At the GGA-PBEsol level, CaPd2Zn3 [P6/mmm] shows an E_form of -0.6 eV per atom.